First-principles data

Crystal & Space group & Case & Method & Remark & Result \\
\hline
wurtzite GaN & P63mc & Mg on Ga's site next to a vacancy of N, net spin 0 μB at charge +2 and 1 μB at charge +1 & HSE06 & one charge is never the lowest (negative U); from an extrapolated curve; such barriers missed their lab check, and real ones can be far lower & classical capture barrier from the configuration-coordinate curves (electron capture at charge +2) 0.50 eV \\
α-cristobalite SiO2(101) slab bearing 4.9 single silanols (≡Si-OH) per square nanometer of surface & - & loss peak (mostly the O-H stretch of weakly hydrogen-bonded OH bonded to Si) in the infrared difference spectrum (after less before, reacting groups only, field normal to the surface, 20 cm-1 line width) of the step O-HfCl3* + H2O2 → O-HfCl2(OOH)* + HCl (earlier: HfCl4 binds at O-H and loses Cl as HCl), 1.6 nm² supercell & r2SCAN+rVV10 & not checked against measurements; the product may have lower forms & infrared intensity lost (per cell, as that of one line of the same height) 79 km/mol \\
β-Si3N4(0001) slab capped with 6.0 NH2/nm² and 6.0 NH/nm² & - & etch step (*N)2Si(OH)2 + H2O(g) + H2O(g) → (*N)Si(OH)3 + *NH + H2O(g) (H2O breaking the Si-N back bond, with a second H2O as the proton's relay; once the site has reacted with 1 H2O; the site also has a dative bond to *NH2), 1.50 nm² supercell & rev-vdW-DF2//r2SCAN+rVV10 & r2SCAN+rVV10 missed its lab check on barriers; a higher saddle may lie on the way; a lower path may exist; includes the relief of any strain from the step before; other bonds change too & activation barrier (from an intermediate) 2.12 eV; transition-state energy (relative to the separated reactants) 0.90 eV; reverse barrier (from the adsorbed products) 2.61 eV \\
dissociation of adsorbed Si2H6 into 2 adsorbed SiH3 on the Si-terminated NbSi2(10-12) surface precovered with 5.2 I per nm² & - & 1.53 nm² surface supercell & harmonic transition-state theory on RPBE//rev-vdW-DF2 & the layer rearranges into a higher form than its reference, and a lower one may exist; an adsorbed state may be short-lived; no saddle, and the path may rise further & log10 of the backward rate constant in s⁻¹ (300 °C, per site at unit coverages) -10.7 \\
adsorbate-free amorphous InGaZnO4 & - & one impact of a neutral 15 eV Ar atom, θi = 0°, aim point 0.1 Å off the centre of the largest gap between the top atoms, impact parameters 1.13 Å to O (1.8 Å below the top) and 1.83 Å to Zn (2.4 Å below the top), T = 0 K & r2SCAN molecular dynamics & not checked against measurements; the total energy wasn't well conserved; one trajectory, not a mean; a learned potential made the glass & kinetic energy of the reflected Ar 1.72 eV; share of its energy that the reflected Ar keeps 11.4 % \\
trimolybdenum silicide (Mo3Si) & Pm-3n & silicon-site cadmium & RPBE on r2SCAN geometries & not checked against measurements & solution energy (against bulk Cd and bulk Si) 2.72 eV \\
amorphous mixed oxide of indium, gallium and zinc in the atomic proportions 1:3:6 & - & O atom (bonded to 2 Ga and 2 Zn; 3.73 Å from the defect) at an O vacancy with one H 3.7 Å away (charge -1; as H on metal; the missing O was bonded to 1 Ga and 3 Zn; the metals nearest to the vacant site are Ga at 1.3 Å, Ga at 1.7 Å, Zn at 2.3 Å, Zn at 3.3 Å and Zn at 3.4 Å) & r2SCAN & not checked against measurements; a learned potential made the glass; metals trap two of the electrons, and in HSE06 such forms are almost never as stable as charge +1; without the cell's charged background, about 0.2 eV higher per unit of positive charge; with the core hole its sign may differ & initial-state O 1s binding-energy shift (relative to its element's mean in the defect-free film) 0.64 eV; initial-state O 1s binding-energy shift (relative to the same atom without the defect) 0.15 eV \\
non-crystalline Nb2O5 & - & reaction Nb-O + HCl → Nb-Cl + H-O of one molecule with one Nb-O bond, one bond chosen as representative, 1.94 Å long, coordination 7 O at the attacked Nb and 2 Nb at the leaving O, angle at that O 166° & PBE0-D3(BJ) on r2SCAN+rVV10 geometries & a learned potential made the glass; the molecule falls apart with no barrier; the attacked bond doesn't fully break & computed gap of the cell at Γ (in the product) 4.24 eV \\
amorphous oxide of In and Zn in the atomic ratio 1:1 & - & H atom (of a hydroxyl; nearest O at 0.980 and 1.82 Å; its O has Zn at 1.93 Å (which has 4 O), Zn at 1.94 Å (4 O)) at interstitial H (charge -1; as a hydroxyl; nearest metals Zn at 2.5 Å, Zn at 2.6 Å, Zn at 2.7 Å, In at 2.9 Å and Zn at 3.2 Å) & LAK on r2SCAN geometries & such values missed their lab check, which had only other elements; a learned potential made the glass; it may ionize in a larger cell; metals trap two of the electrons, and in HSE06 such forms are almost never as stable as charge +1 & quadrupole coupling C_Q of ²H 0.243 MHz; field-gradient asymmetry η 0.08 \\
HfSiO4 & I41/amd & vanadium (V, which isn't a vacancy) on Hf's site, charge 0, spin 1/2, about D2d symmetry, nucleus: V with 8 O at 2.05 to 2.17 Å, part of the defect and with the most spin & DD-PBE0 on HSE06 geometries & transition-metal guests' couplings missed their lab check; the orbital term is left out, and may be large & isotropic ⁵¹V hyperfine coupling a -152 MHz; axial ⁵¹V hyperfine coupling b (A∥ = a + 2b) -112 MHz \\
dissociation of RuH2(PF3)4* into RuH(PF3)4* and H* on the Al-terminated RuAl(100) surface precovered with 14.9 Al atoms/nm² & - & 1.61 nm² surface supercell & rev-vdW-DF2 & this method missed its lab check on clean surfaces' barriers; the layer is metastable & activation barrier from the adsorbed reactant 0.25 eV; energy of the transition state relative to the gas-phase reactant -0.38 eV \\
3C-silicon carbide & F-43m & silicon-site yttrium, 1 × 10²⁰ cm⁻³ neutral defects, each with 1 unpaired spin & HSE06 (partly with r2SCAN force constants) + T-matrix and Boltzmann transport & the same calculation in r2SCAN missed its lab check; leaves out scattering by the defect's spin or reorientation; from a small supercell, whose images affect the defect strongly & mean phonon-defect scattering rate from the mass change alone (2 THz) 0.37 ns⁻¹; mean phonon-defect scattering rate from the mass change alone (3 THz) 2.5 ns⁻¹; mean phonon-defect scattering rate from the mass change alone (4 THz) 13 ns⁻¹; mean phonon-defect scattering rate from the mass change alone (6 THz) 260 ns⁻¹; mean phonon-defect scattering rate from the mass change alone (8 THz) 100 ns⁻¹; mean phonon-defect scattering rate from the mass change alone (12 THz) 55 ns⁻¹ \\
bare Ir(111) & - & band of the symmetric C-H stretch of CH3 bonded to C (one mode per cell) at the reacting site after the step Ru(EtCp)2 → C14H17Ru* + H* (Ru(EtCp)2 dissociates at a C-H bond of an ethyl's CH3), 1.0 nm² cell & r2SCAN+rVV10 & such values missed their lab check in r2SCAN+rVV10; the product may have lower forms & harmonic wavenumber 2994 cm-1; anharmonic wavenumber (Morse estimate) 2864 cm-1; harmonic wavenumber with D in place of H 2150 cm-1 \\
As substituting for Si at the coincidence interface of tetragonal WSi2(110) with Ti-terminated TiN(111) & - & substituting on the most open Si site, one solute atom per 0.71 nm², matched at 4:9 surface cells, rotated by 0.2°, TiN strained by 1.2% and 0.4% & r2SCAN & not checked against measurements; an idealized interface, with no sites tried inside the TiN & segregation energy from a substitutional site in bulk WSi2 (negative if bound) -0.46 eV \\
CH2-bridged OSG (SiCOH) with CH2 at 25% of the bridging sites (modeled as Si32C16O48H32) & - & reaction Si-C + CH3OH → Si-OCH3 + H-C of one molecule with one Si-C bond, attack at the Si of one SiO3C1 unit, 1.84 Å bond picked for low final-state energy, leaving C attached to 2 H and 2 Si at 106°, 111° and 117° to this bond & rev-vdW-DF2 on r2SCAN+rVV10 geometries & not checked against measurements; the glass is a bond-switching model & energy of the molecule beside the bond before it reacts (relative to the free gas and the empty glass) -0.63 eV \\
gaseous InCl(hmds) & - & name: (bis(trimethylsilyl)amido)chloroindium & ωB97M-V//ωB97X-D3(BJ) & not checked against measurements & adiabatic electron affinity 2.97 eV \\
TaBr5 adsorbed on Si-terminated TaSi2(10-12) precovered with 6.5 I per nm² & - & 1.53 nm² surface supercell & RPBE//rev-vdW-DF2 & the same calculation in rev-vdW-DF2 missed its lab check on clean surfaces; the surface itself rearranges; an adsorbed state may be short-lived; the search may have missed a lower arrangement of the layer; the clean surface was searched harder than the layer; it binds differently on the clean surface & change in adsorption energy from the clean surface (positive if weaker) 0.67 eV \\
splitting of surface-bound AlI3 into adsorbed AlI2 and one iodine adatom on the aluminum-terminated (110) face of Al3Ta precovered with 7.2 bromine atoms per square nanometer & - & 1.4 nm² surface supercell & rev-vdW-DF2 & this method missed its lab check on clean surfaces' barriers; the layer has a lower arrangement that the search missed; the surface itself rearranges; counts from the reactant's rearranged layer; may include a further rebuilding of the surface; it binds differently on the clean surface & energy of the transition state less that on the clean surface, both relative to the gas 1.89 eV \\
monoclinic HfO2(001), bare and reconstructed & - & recoil ejection of O from the surface, O atom 2.13 Å below the topmost atom, with 4 O-Hf bonds to the surface, recoil along the outward surface normal, 1.06 nm² cell, 0 K & RPBE on r2SCAN geometries & not checked against measurements & frozen-atom removal energy (to take neutral O far away with every atom frozen) 8.82 eV \\
amorphous mixed oxide of indium, gallium and zinc in the atomic proportions 1:2:1 & - & O atom (bonded to 2 In and 2 Ga; 3.77 Å from the defect) at interstitial H (charge -1; as a hydroxyl; nearest metals Zn at 2.3 Å, Zn at 2.4 Å, Zn at 2.6 Å, Ga at 2.8 Å and Ga at 3.5 Å) & HSE06 on r2SCAN geometries & such values missed their lab check; a learned potential made the glass; metals trap two of the electrons, and in HSE06 such forms are almost never as stable as charge +1; includes a lasting rearrangement of the glass & quadrupole coupling C_Q of ¹⁷O 3.02 MHz \\
clean wurtzite ZnO(10-10) & - & ordered monolayer of the carboxylic acid C5H10O2 (R-COOH → RCOO* + H*, R = butyl, H* on a surface anion), areal density 3.98 nm⁻², 2-molecule supercell & r2SCAN+rVV10 on rev-vdW-DF2 geometries & not checked against measurements & reaction energy per molecule (from the uncoated surface and the gas, negative if favourable) -2.53 eV \\
reaction AlH3(N(CH3)3)* → AlH2(N(CH3)3)* + H* on Al/Rh-terminated RhAl(110) precovered with 15.8 Al per nm² & - & 1.01 nm² surface supercell & harmonic transition-state theory on optB88-vdW//rev-vdW-DF2 & the same calculation in rev-vdW-DF2 missed its lab check on clean surfaces' barriers; the surface itself rearranges; an adsorbed state may be short-lived; the barrier may be too high, as the path starts above the reactants' lowest state; may be too fast, as any rise to the separated fragments isn't counted & log10 of the forward rate constant in s⁻¹ (200 °C) 6.7; log10 of the forward rate constant in s⁻¹ (300 °C) 7.7; log10 of the forward rate constant in s⁻¹ (400 °C) 8.5 \\
ordered Hf0.5Zr0.5O2 & Pc & hafnium-site silicon paired with an oxygen monovacancy, polar orthorhombic phase, Hf and Zr in alternate (001) planes, charge +1, spin 1/2, on the O site with 2 Hf and 2 Zr at a mean 2.19 Å, about C1 symmetry, nucleus: Hf with 6 O at 2.02 to 2.28 Å, with the most spin & r2SCAN on HSE06 geometries & this charge is never the stable one & net spin on the atom (in its Voronoi cell) 0.272 electrons \\
amorphous mixed oxide of indium, gallium and zinc in the atomic proportions 1:4:1 & - & Ga atom (with a share of the trapped electrons; neighbours O at 1.85, 1.91 and 2.02 Å; nearest metal In at 2.67 Å; 1.52 Å from the defect) at an O vacancy (charge 0; the missing O was bonded to 1 In, 1 Ga and 1 Zn; nearest metals Ga at 1.5 Å, In at 1.6 Å, Zn at 2.2 Å, Ga at 3.3 Å and Ga at 3.6 Å) & r2SCAN ΔSCF & not checked against measurements; a learned potential made the glass & core-level Ga 2p binding-energy shift (relative to its element's mean in the defect-free film) 0.08 eV \\
*HCOOH → *COOH + *H on N(CH3)2*-precovered Mo(321), 3.6 N(CH3)2* nm⁻² & - & 1.11 nm² surface supercell & harmonic transition-state theory on RPBE//rev-vdW-DF2 & - & log10 of the forward rate constant in s⁻¹ (200 °C) 13.0; log10 of the forward rate constant in s⁻¹ (300 °C) 13.1; log10 of the forward rate constant in s⁻¹ (400 °C) 13.1; log10 of the backward rate constant in s⁻¹ (300 °C, per site at unit coverages) 3.4 \\
Sn interstitial in a-TiB2 & - & relaxation started from the biggest holes in the network, averaged over sites & PBEsol on r2SCAN geometries & not checked against measurements; a learned potential made the glass; an estimate, as the glass settled further at some sites; the glass settled further at some sites & solution energy (against bulk Sn) 1.26 eV \\
bare tetragonal SrTiO3(001), SrO-ended & - & ordered monolayer of the carboxylic acid C13H26O2 (R-COOH → RCOO* + H*, R = dodecyl, H* on a surface anion), areal density 3.3 nm⁻², 1-molecule supercell & rev-vdW-DF2 & not checked against measurements & reaction energy per molecule (from the uncoated surface and the gas, negative if favourable) -3.15 eV; reaction energy per area (from the uncoated surface and the gas, negative if favourable) -10.4 eV/nm² \\
MoSi2 & I4/mmm & Nb migration by the interstitial mechanism & RPBE on r2SCAN geometries & not checked against measurements & migration barrier (within the (001) plane) 1.59 eV; upper bound on the migration barrier (in all three dimensions) 3.26 eV; energy of the true interstitial above the lowest form, where it takes a host atom's site 0.42 eV; migration barrier as a true interstitial, never resting on a host atom's site 1.17 eV \\
intermetallic IrAl & Pm-3m & freestanding [100]-oriented nanowire, 2.44 nm in diameter,, 104 atoms per unit cell, composition Al52Ir52 & r2SCAN & not checked against measurements & excess energy over the bulk crystal (0 K) 0.351 eV/atom; excess energy per nominal surface area (0 K) 2.55 J/m² \\
amorphous In-Ga-Zn oxide (In:Ga:Zn = 2:1:2) & - & O atom (bonded to 1 In, 1 Ga and 1 Zn; 3.84 Å from the defect) at an O vacancy with one H 2.2 Å away (charge -1; as H on metal; the missing O was bonded to 1 In and 3 Zn; the metals nearest to the vacant site are Zn at 1.5 Å, In at 1.9 Å, Zn at 2.4 Å, Zn at 2.5 Å and Zn at 3.7 Å) & HSE06 on r2SCAN geometries & such values missed their lab check; a learned potential made the glass; metals trap two of the electrons, and in HSE06 such forms are almost never as stable as charge +1 & quadrupole coupling C_Q of ¹⁷O 4.69 MHz \\
clean Cu2O(111) slab & - & O atom (bonded to H and C; donating an H bond to O) of intact adsorbed hexafluoroacetylacetone (enol), at a coverage of 0.81/nm² & r2SCAN ΔSCF on r2SCAN+rVV10 geometries & its lab check passed, but had no case like this; another termination may be more stable; the surface is metastable, as it has a lower form; includes a rearrangement of the slab; at best metastable, as a reacted form is lower & core-level O 1s binding energy (from the vacuum level of the adsorbate-free surface, calibrated to one measured line) 537.65 eV; core-level O 1s binding-energy shift (relative to the substrate's own line) 1.92 eV; initial-state part of the O 1s shift (relative to the substrate's own line) -0.22 eV; final-state (screening) part of the O 1s shift (relative to the substrate's own line) 2.14 eV \\
Pt_3 cluster on the clean NiAl(110) surface & - & unreacted on the surface & r2SCAN+rVV10 & this method missed its lab check & energy of the heaped or upright form less the flat-lying form 2.14 eV \\